{"compound": "AgLaSnSr", "space_group": "#216", "method": "HSE", "frequency of the lowest Γ-point optical mode (negative values denote imaginary frequencies) [cm^-1]": 61.74}
{"compound": "CuF6Ge", "space_group": "#2", "system": "-1.5% biaxial strain in the (001) plane", "method": "r²SCAN", "largest on-site spin moment [μB]": 0.818, "elastic strain energy [meV/atom]": 0.821, "avg. in-plane stress (+ = tension) [GPa]": -0.804}
{"compound": "Ir3Na3S5Se", "space_group": "#8", "method": "GGA-PBEsol", "enthalpy of formation [eV per atom]": -0.7}
{"compound": "Al2Mo", "space_group": "#63", "method": "r²SCAN", "near-Fermi-level density of states (DOS, window half-width ≈ 0.2 eV) [states/eV per atom]": 0.270}
{"compound": "Cu2IrTi", "space_group": "#25", "method": "GGA-PBEsol", "frequency of the lowest Γ-point optical mode (negative values denote imaginary frequencies) [cm^-1]": 108.3, "dimensionless electron–phonon coupling λ_el-ph": 0.386, "300 K electron mean free path [nm]": 6.661}
{"compound": "AsNb", "space_group": "#109", "system": "+3.6% shear strain between [100] and [001]", "method": "GGA-PBEsol", "elastic strain energy [meV/atom]": 5.642, "shear stress τ [GPa]": 3.218}
{"compound": "In3LaLu2", "space_group": "#123", "method": "PET-OMat-S (machine-learned potential)", "volume per atom [Å^3/atom]": 27}
{"compound": "AsLa3O6", "space_group": "#148", "method": "vdW-DF-cx", "remark": "doubtful: it includes the strain energy of another functional's geometry", "enthalpy of formation [eV per atom]": -2.9}